First-principles data

At the r²SCAN-D4//ωB97X-D3(BJ) level, the gas-phase dissociative ionization e⁻ + Mg(EtCp)(OH) → Mg(EtCp)⁺ + OH + 2 e⁻ (remark: not checked against measurements) shows a thermochemical threshold at 0 K of 10.94 eV. At the GGA-PBEsol level, Ti ad-cluster of 3 atoms on Pt(111) (lowest form found, unreacted with the surface) (remark: the same calculation in r2SCAN+rVV10 missed its lab check; includes a reaction with the surface; rests on an intact structure that is metastable against reacting with the surface) shows an E_(N−1) + E1 − EN (adsorbed clusters and isolated adatom) of -2.64 eV. According to r²SCAN, an O atom (bonded to 3 In and 1 Zn; 3.04 Å from the defect) at interstitial H (charge -1; as H on metal; nearest metals In at 1.8 Å, Ga at 2.5 Å, Zn at 2.7 Å, In at 3.0 Å and Ga at 3.1 Å) in amorphous indium gallium zinc oxide with an atomic ratio of In:Ga:Zn = 3:2:1 (remark: such values missed their lab check; a learned potential made the glass; usually not the lowest form at this charge) has a ¹⁷O quadrupole coupling C_Q (eQV_zz/h) of 3.69 MHz and an electric field gradient asymmetry parameter of 0.65. According to r²SCAN+rVV10, W(CO)₆ on 4H-SiC(0001) terminated by one H atom per surface Si atom (coverage 1.02 per nm², intact) has a closest-contact distance between adsorbate O and surface H atoms not bonded to each other of 2.78 Å. According to r²SCAN on r²SCAN+rVV10 geometries, a surface Mg atom (bonded to 5 O, and to F of the adsorbate; 1.1 Å below the adsorbate-free surface's top heavy atom; Mg-O 1.99 to 2.16 Å, Mg-adsorbate F 1.96 Å) beside reacted WF6 (split into F5OW (with O from the slab, with no bond to the surface) and F (on Mg)) on OH-terminated MgO(111) with a bridging OH density of 13.1 nm⁻² (coverage 1.09 per nm²) (remark: other products may be lower) has a Bader effective charge of magnesium in the ground state of 1.67 e and a final-state partial charge on Mg from Bader analysis, including the charge of the core hole of 2.32 e. According to GGA-PBEsol, C/O co-substituted wurtzite-type Al₀.₇₅Sc₀.₂₅N with anion fractions x_C = 2.08% and x_O = 2.08% (stress-free, one quasi-random Al36Sc12CN46O cell, lowest unconstrained path found for polarization reversal in 48 formula units) (remark: not checked against measurements) has an energy barrier for polarization reversal of 64.7 meV per formula unit. At the HSE level, N_O with added H near the a-Al₂O₃/a-InGa₃Zn₂O₈ interface (6.3 Å into the amorphous InGa3Zn2O8 from interface 1) (remark: one site in one model; the passivant doesn't stay bonded at the defect; this method missed its lab check) shows an isotropic N-14 hyperfine coupling constant of the atom with the largest spin density, charge state +5 of 42.5 MHz. According to HSE, the H-decorated V_N near the interface between Si₃N₄ and the polar GaN surfaces (1.4 Å into the GaN from interface 1, the Ga face, (0001), of GaN against Si3N4) (remark: one site in one model; the passivant doesn't stay bonded at the defect; the defect moves or rebonds away from this site; its depth differs with its charge) has a net spin magnetic moment in charge state -2 of 0.00 μ_B, a closest-neighbor bond length of the H atom, to N, charge state -2 of 1.022 Å and an IAO atomic charge of H for the defect in charge state -2 of 0.31 e.